We ran DFT (PBEsol) on α-cristobalite SiO2 (+2.25% shear strain between [110] and [001]) and found that its mean distance to the nearest neighbour is 1.619 Å, its shortest distance from Si to its first shell of neighbours is 1.617 Å and its longest distance from Si to its first shell of neighbours is 1.624 Å.

When orthorhombic ordered Cd0.375Mg0.625 in Pmm2 is calculated with PET-MAD-S 1.6 (machine-learned potential) (remark: without LO-TO splitting), the top optical phonon is 274 cm⁻¹.

We ran DFT (PBEsol) on monoclinic LaScSi2O7 in C2 and found that its volume is 12.7 Å³ per atom.

We ran HSE06@PBE on trigonal HfSnS4 in P-3m1 and found that its calculated smallest direct gap is 2.516 eV.